Computed values

formula & space group & system & theory & remark & result \\
\hline
Y$_{4}$RuCu$_{2}$Zn & #166 & - & vdW-DF2 & - & density of electronic states g(E) within roughly 0.2 eV on either side of the Fermi level 0.692 states/eV per atom \\
Y5GeTe4 & I4/m & (001) surface, 9.0 Å film & PBEsol & - & density of electronic states g(E) within roughly 0.2 eV on either side of the Fermi level 0.442 states/eV per atom \\
SrPt$_{2}$GaAl & #119 & - & TM & - & theoretical E$_{g}$ 0.00 eV \\
Rb$_{2}$VF$_{2}$Cl$_{4}$ & #12 & - & PBEsol & - & lowest Γ-point phonon frequency excluding acoustic modes (imaginary reported as negative) 26.95 1/cm \\
HfTiPdCu & #99 & (1 1 0) face, 4.5 Å film & HSE06 & - & theoretical E$_{g}$ 0.00 eV \\
Sr$_{5}$Bi$_{3}$O & #69 & Sb incorporated on the Bi sublattice (SbBi) (9-fold site), 1 in 12 & PBEsol & - & energy of substitution -0.35 eV \\
Hf$_{3}$Pt$_{2}$NiAl$_{3}$ & #157 & neutral Pt monovacancy (VPt), 27-atom cell, from the pure elements & AM05 & doubtful: it includes the strain energy of another functional's geometry & E$_{form}$ 3.74 eV \\
TiCrIrZn & #216 & (1 1 0) face, 4.3 Å film & PBEsol & - & density of electronic states g(E) within roughly 0.2 eV on either side of the Fermi level 0.788 states/eV per atom; spin polarization around the Fermi energy -12.55 %; largest atomic spin magnetic moment 2.960 μB \\
HfNb$_{2}$Mo$_{3}$N$_{6}$ & #149 & W incorporated on the Nb sublattice (WNb) (site 2 of 2), 1 in 6 & r2SCAN & - & energy of substitution 1.77 eV \\
CaCoC$_{2}$O$_{6}$ & #148 & - & GAM & - & largest atomic spin magnetic moment 2.638 μB \\
Al$_{5}$P$_{3}$AsSb & #160 & - & SOGGA & - & theoretical gap between the highest occupied and lowest unoccupied levels 0.023 eV \\
Mn2CoZn & F-43m & (110) surface, 4.0 Å film & r2SCAN & - & theoretical E$_{g}$ 0.00 eV \\
Fe$_{3}$CoPd$_{2}$Ni$_{6}$ & #6 & neutral Ni-on-Pd antisite defect (NiPd) (next to 2 Co, 4 Fe, 4 Ni and 2 Pd), 24-atom cell, from the pure elements & r2SCAN & - & E$_{form}$ -0.08 eV \\
CaLa2Zn & Immm & neutral Ca vacancy, 36-atom cell, from the pure elements & HSE06 & doubtful: it includes the strain energy of another functional's geometry & E$_{form}$ 1.14 eV \\
Pt3Ag2 & R-3m & neutral Pt vacancy (next to 6 Ag and 6 Pt), 35-atom cell & optB88-vdW & - & density of electronic states g(E) within roughly 0.4 eV on either side of the Fermi level 0.836 states/eV per atom \\
Cd$_{4}$HgZnSe$_{6}$ & #156 & Cu incorporated on the Cd sublattice (CuCd) (site 3 of 4), 1 in 16 & SOGGA & doubtful: the moment doesn't fit the electron count, so bands are partly filled on this k-mesh & M$_{tot}$ per cell 0.559 μB; largest atomic spin magnetic moment 0.134 μB \\
LaScGa6 & P4/mmm & Al substituting for Ga (next to 8 Ga, 2 La and 2 Sc), 1 in 24 & r2SCAN & - & density of electronic states g(E) within roughly 0.4 eV on either side of the Fermi level 0.424 states/eV per atom \\
Mo$_{3}$Re$_{2}$S$_{10}$ & #8 & 2D slab, 2 layers & r2SCAN & - & EA 4.42 eV \\
La3Co2Sn7 & P2/m & Zn substituting for Co, 1 in 4 & optPBE-vdW & - & energy of substitution 0.36 eV \\
YNbN$_{2}$O & #26 & (0 1 0) face, 18.5 Å film & HSE06 & - & mean nearest-neighbor separation 2.009 Å; distance between the top and bottom atomic planes of the slab 16.83 Å; shortest interatomic distance 1.861 Å \\
Sc$_{4}$Ag$_{2}$ZnGa & #166 & (11$\bar{2}$0) face, 9.5 Å film & LDA & doubtful: it includes the strain energy of another functional's geometry & surface energy per unit area 1.44 J/m^2 \\
GaAl3AsSb3 & P3m1 & - & LDA & doubtful: it includes the strain energy of another functional's geometry & formation energy per atom -0.19 eV per atom \\
ScZrTe & #129 & - & LDA & doubtful: it includes the strain energy of another functional's geometry & formation energy per atom -0.83 eV per atom \\
LaYIrGa & #38 & - & optB86b-vdW & doubtful: it includes the strain energy of another functional's geometry & formation energy per atom -0.69 eV per atom \\